First-principles data

Q: What does r2SCAN ΔSCF on r2SCAN+rVV10 geometries give for a Hf atom (in C6H18HfN3; bonded to 3 N, and to 2 O of the surface) of the adsorbed product of the step Hf(NMe2)4 → Hf(NMe2)3* + NMe2* on half-monolayer (2×1) phase of O in triply coordinated sites on W(110) (coverage 0.88 per nm²) (remark: not checked against measurements; the product may have lower forms; less sure for a transition metal in a compound)?
A: The ΔBE(Hf 4f7/2) + Φ(adsorbate-free surface), relative to Hf coordinated to 4 N in gaseous Hf(NMe2)4 is 0.51 eV, the initial-state part of the Hf 4f7/2 shift (relative to Hf bonded to 4 N in gaseous Hf(NMe2)4, after adding the adsorbate-free surface's work function) is 2.40 eV and the final-state (screening) part of the Hf 4f7/2 shift (relative to Hf bonded to 4 N in gaseous Hf(NMe2)4, after adding the adsorbate-free surface's work function) is -1.89 eV.

Task: estimate the LC-ωPBE-D3(BJ)/SMD//B3LYP-D4 result for Si–O bond cleavage at SiF2-O in the SiF2O(SiH2O) ring (a cluster model of strained SiO2) by H3PO4 in aqueous solution (3 further explicit waters, etchant at 1 mol/L, an alternative to the lowest path found, associative path) (remark: this method missed its lab check; rough, as a constrained structure stands in for a saddle).
Answer: effective activation Gibbs energy at 25 °C (maximum rise above the lowest preceding minimum, reactants included) 35.8 kJ mol⁻¹

Task: estimate the r2SCAN result for a Ga atom (bonded to 4 O; 3.92 Å from the defect) at an O vacancy holding one H (charge +1; as H on metal; the missing O was bonded to 2 Ga and 1 Zn; nearest metals Ga at 1.9 Å, Ga at 1.9 Å, Zn at 2.3 Å, Zn at 3.6 Å and Zn at 3.7 Å) in amorphous In-Ga-Zn oxide (In:Ga:Zn = 1:4:1) (remark: such values missed their lab check; a learned potential made the glass; the sign means little, as η is near 1).
Answer: ⁷¹Ga C_Q -24.8 MHz and quadrupolar asymmetry parameter η_Q 0.95

Task: estimate the LAK on r2SCAN geometries result for an In atom (bonded to 4 O; to 6 O without the defect; 2.69 Å from the defect) at an O vacancy (charge 0; the missing O was bonded to 2 In, 1 Ga and 1 Zn; nearest metals In at 1.7 Å, Ga at 1.8 Å, In at 2.7 Å, Zn at 2.7 Å and Ga at 3.6 Å) in amorphous multicomponent oxide with In, Ga and Zn cations in a mole ratio of 3:1:2 (remark: such values missed their lab check, which had only other elements; a learned potential made the glass).
Answer: ¹¹⁵In nuclear quadrupole coupling constant (C_Q) -316 MHz

Q: What does r2SCAN give for an O atom (bonded to 1 In and 2 Ga; 2.51 Å from the defect) at an O vacancy (charge +2; the missing O was bonded to 3 Ga; nearest metals Ga at 2.0 Å, Ga at 2.2 Å, Ga at 2.3 Å, Ga at 3.2 Å and In at 3.5 Å) in indium gallium oxide (amorphous, 1 In per 1 Ga) (remark: not checked against measurements; a learned potential made the glass; without the cell's charged background, about 0.2 eV higher per unit of positive charge; with the core hole its sign may differ)?
A: The initial-state O 1s core-level shift (CLS) from the mean O binding energy in the defect-free film is 0.73 eV and the change in the atom's initial-state O 1s binding energy on introducing the defect is 0.23 eV.

Task: estimate the HSE06 ΔSCF result for a Ga atom (bonded to 3 O at 1.76 to 2.05 Å and 1 N at 1.96 Å; 1.8 Å from the defect's centre; 1.4 Å into the amorphous SiO2 from the interface at the N face (000-1) of GaN) at an O vacancy (charge +2; 1.7 Å into the amorphous SiO2 from the interface at the N face (000-1) of GaN) in a stack of slab of GaN with SiO2-covered polar faces (remark: atoms' shifts narrowly missed their lab check; one small model of the interface; atoms move off their sites; includes this model's interface dipole).
Answer: Ga 2p core-level shift relative to the mean binding energy inside defect-free GaN 2.51 eV

Task: estimate the r2SCAN result for an isolated Ni atom dissolved interstitially in an amorphous Si-rich SiN:H dielectric (H atomic fraction 13%) (mean over cells' lowest sites) (remark: not checked against measurements; the glass is a bond-switching model).
Answer: (+/0) level relative to the valence band maximum 0.44 eV

Q: What does LAK on r2SCAN geometries give for an O atom (bonded to 4 In; 2.92 Å from the defect) at an O vacancy with one H 4.2 Å away (charge -1; as H on metal; the missing O was bonded to 1 In and 2 Ga; the metals nearest to the vacant site are Zn at 1.7 Å, In at 1.8 Å, In at 2.3 Å, In at 2.4 Å and Ga at 3.5 Å) in amorphous multicomponent oxide with In, Ga and Zn cations in a mole ratio of 4:1:1 (remark: such values missed their lab check; a learned potential made the glass; metals trap two of the electrons, and in HSE06 such forms are almost never as stable as charge +1)?
A: The nuclear quadrupole coupling constant C_Q of ¹⁷O is 1.92 MHz.